DFT results

1. MgAuAs in P63mc: r²SCAN incompressibility 79 GPa
2. tetragonal NiOs₂Ir₂ in I4/mmm: r²SCAN incompressibility 345 GPa
3. rhombohedral MgS (magnesium sulfide) in R3m: r²SCAN incompressibility 66 GPa; vs measured: MgS (Fm-3m): bulk modulus 78.9 GPa
4. La2FeCrO6 in P21/c: r²SCAN incompressibility 180 GPa
5. rhombohedral Rb₂Mg(TeO₃)₂ in R3̄m: r2SCAN+rVV10 incompressibility 55 GPa
6. orthorhombic CdSO₄ (cadmium sulfate) in Cmcm: r²SCAN incompressibility 87 GPa
7. hexagonal Tl₂Zr(BO₃)₂ in P6₃: r2SCAN+rVV10 incompressibility 37 GPa
8. monoclinic KPrP₄O₁₂ in P2₁: r²SCAN incompressibility 47 GPa
9. monoclinic Sc₃Zr₁₅In₂ in Pm: r²SCAN incompressibility 88 GPa
10. hexagonal YPtP in P6̄m2: r²SCAN incompressibility 137 GPa
11. orthorhombic LaNi₄Pt in Cmmm: r²SCAN incompressibility 158 GPa
12. monoclinic Tl₂Ag₂TeS in P2₁/m: r2SCAN+rVV10 incompressibility 48 GPa
13. chalcopyrite copper gallium telluride in I4̄2d: r²SCAN incompressibility 55 GPa; vs measured: bulk modulus 44 GPa (chalcopyrite)
14. PaPS in Cmmm, no spin: r2SCAN+rVV10 incompressibility 120 GPa
15. hexagonal YRhSn in P6̄2m: r²SCAN incompressibility 116 GPa
16. orthorhombic ScCuAl₂ in Cmcm: r²SCAN incompressibility 105 GPa